{"formula": "Zr5As2Te4", "sg": "C2/m, monoclinic", "xc": "r²SCAN+rVV10", "volume [Å3/atom]": 25}